First-principles data

Within r²SCAN, hexagonal Ni2 Ti1 (P63/mmc, #194) is found to have an a of 4.700 angstrom and a unit-cell parameter c of 7.668 angstrom.
Within SevenNet-l3i5 (machine-learned potential), the (110) surface of MnCu3Al4 (P4/mmm) (8.2 Å film) is found to have an E_surf of 1.32 J/m^2.
VCo (Pm-3m) was studied in MACE-MPA-0 (machine-learned potential), where its cell volume per atom equals 12.0 Å³/atom.
A neutral Ni-on-Cu antisite defect (site 2 of 2) in tetragonal Cu3 Ni1 Sc4 (P4/mmm, #123) (calculated in a cell of 32 atoms) was studied in LDA, where its average DOS within approximately ±0.4 eV of the Fermi level equals 0.812 states/eV per atom.
Within PBEsol, the (10-11) facet of rhombohedral Bi4 Mg1 Rh2 (R-3m, #166) (d_slab = 11.6 Å) is found to have an E_surf of 0.75 J/m^2.
Within optB86b-vdW, orthorhombic Ge6 Ta1 Zr2 (C222, #21) is found to have an average DOS within approximately ±0.4 eV of the Fermi level of 0.337 states/eV per atom.
A free-standing 2D crystal of monoclinic Mo1 S4 Ti1 (Cm, #8) (2 ML) was studied in BEEF-vdW, where its conduction band minimum below the vacuum level equals 6.37 eV.
Within HSE06, a (110) film of Ga2PAs (about 10 Å thick, with Sb for the outermost As) is found to have a calculated E_g (direct) of 1.192 eV.
Within SevenNet-0 (machine-learned potential), rhombohedral Ge1 Os4 Si3 (R3, #146) is found to have a cell volume per atom of 14.0 Å³/atom.
rhombohedral Ba1 Ge1 Pt1 Sr1 (R3m, #160) was studied in SevenNet-l3i5 (machine-learned potential), where its stiffness matrix element C11 equals 49.22 GPa, its stiffness matrix element C12 equals 24.29 GPa, its stiffness matrix element C13 equals 0.02 GPa, its stiffness matrix element C33 equals -0.06 GPa and its stiffness matrix element C44 equals -0.06 GPa.
Sn substituting for Al (site 2 of 2) in KAlS2 (C2) (1 in 8) was studied in DD-RSH-CAM (remark: doubtful), where its calculated maximum gap around the Fermi energy equals 2.770 eV.
Within r2SCAN+SOC, Re substituting for W in TiW3 (R-3m) (1 in 24) is found to have a substitution energy of -0.63 eV.
monoclinic Ag2 Fr1 Li1 S2 (C2/m, #12) was studied in PBEsol, where its formation enthalpy equals -0.62 eV atom⁻¹.
Within PET-OMat-S (machine-learned potential), PbCdSn2Se4 (Pmmm) is found to have a bulk elastic modulus of 47 GPa.
A Si atom occupying a B lattice site in rhombohedral B2 Ba2 Mg1 O6 (R-3m, #166) (with 12.5% silicon) was studied in PBEsol, where its a equals 5.383 angstrom, its unit-cell parameter c equals 16.24 angstrom, its average bond length at the dopant site (3 nearest neighbors) equals 1.624 angstrom and its lattice volume change on a per-atom basis equals 1.353 %.
MgNi4Zn (F-43m) was studied in r2SCAN+rVV10, where its average DOS within approximately ±0.4 eV of the Fermi level equals 0.894 states/eV per atom.
Within HSE12s, Sc2In3Ga3N8 (Cm) is found to have a calculated maximum gap around the Fermi energy of 2.396 eV and a calculated E_gap (HOMO-LUMO) of 2.396 eV.
RuSbS (P21) was studied in HSE06, where its ρ equals 7.794 g/cm³, its average nearest-neighbor distance equals 2.399 angstrom, its a equals 6.158 angstrom, its lattice parameter b equals 6.150 angstrom, its unit-cell parameter c equals 6.242 angstrom and its lattice angle β of the conventional cell equals 113.2 °. Experimentally, RuSbS (arsenopyrite type, P21/c) has a density of 7.76 g/cm³ (298 K, X-ray density).
Within r²SCAN, a neutral U vacancy in UNi4Zn (F-43m) (24-atom cell) is found to have an avg. 1NN radial relaxation around the defect (+ outward, − inward) of -0.117 angstrom and a maximum change in position of a host atom of 0.605 angstrom.
A Zn atom occupying an Al lattice site (site 1 of 2) in tetragonal Al4 In1 Rh5 (P4/mmm, #123) (sublattice concentration 1/16) was studied in r²SCAN, where its a equals 2.974 angstrom, its unit-cell parameter c equals 15.68 angstrom, its average bond length at the dopant site (8 nearest neighbors) equals 2.590 angstrom and its lattice volume change on a per-atom basis equals -0.056 %.
Within rev-vdW-DF2, a free-standing 2D crystal of monoclinic Mo2 Se3 Te1 (P2/m, #10) (1L) (remark: doubtful) is found to have an IP of 5.61 eV.
hexagonal Co1 Fe7 (P-6m2, #187) was studied in r²SCAN (remark: without LO-TO splitting), where its highest optical phonon frequency at Γ equals 339 cm-1.
The (100) facet of monoclinic Ga2 In3 P5 (C2, #5) (d_slab = 13.5 Å) was studied in LDA, where its conduction band minimum below the vacuum level equals 3.68 eV.
Within HSE06, the (010) surface of CuAlSeTe (Cc) (12.2 Å film) is found to have a calculated band-gap energy of 2.16 eV.
triclinic Hf3 Sb1 (P1, #1) was studied in r²SCAN, where its a equals 5.664 angstrom, its lattice parameter b equals 8.412 angstrom and its unit-cell parameter c equals 8.413 angstrom.
The (010) facet of monoclinic Br1 Te2 Th1 Tl1 (P21/m, #11) (d_slab = 4.4 Å) was studied in PBEsol, where its E_surf equals 0.28 J/m^2.
tetragonal Al3 Ni2 Ru4 Si1 Ti2 (I4mm, #107) was studied in LDA (remark: doubtful: it includes the strain energy of another functional's geometry), where its formation enthalpy equals -0.69 eV atom⁻¹.
Within HSE06, monoclinic Cd2 Hg2 Mg1 Se10 Zn5 (Pm, #6) is found to have an energy at which optical absorption first reaches 10 per micrometre of 2.749 eV, a reflectivity at 589 nm of 24.80 %, an optical constant n at 589 nm of 2.954, an optical constant n at 193 nm of 2.602 and an extinction coefficient κ (λ = 193 nm) of 2.262.
A free-standing 2D crystal of Pt3 S2 Se2 Te2 was studied in r²SCAN, where its average nearest-neighbor distance equals 2.475 angstrom, its vertical distance between the top and bottom atoms equals 3.302 angstrom, its a equals 3.725 angstrom, its lattice parameter b equals 19.29 angstrom, its average distance from Se to its 3 nearest neighbors equals 2.530 angstrom and its average distance from Te to its 3 nearest neighbors equals 2.658 angstrom.
A Pd atom occupying a Ge lattice site in A15 Mo3Ge (sublattice concentration 1/8) was studied in MS-PBEl (remark: doubtful: it includes the strain energy of another functional's geometry), where its substitution energy equals 0.70 eV.
Within optB86b-vdW, a Cl atom occupying a Se lattice site (next to 4 Zn) in orthorhombic Cd1 Se2 Te2 Zn3 (Pmm2, #25) (sublattice concentration 1/8) (remark: doubtful: it includes the strain energy of another functional's geometry) is found to have a substitution energy of 0.72 eV.
Within r²SCAN, monoclinic Mo1 N3 Y1 (C2/c, #15) is found to have an a of 10.93 angstrom, a lattice parameter b of 9.387 angstrom, a unit-cell parameter c of 6.200 angstrom, a ρ of 5.064 g/cm³, an average nearest-neighbor distance of 1.915 angstrom and a lattice angle β of the conventional cell of 110.7 °.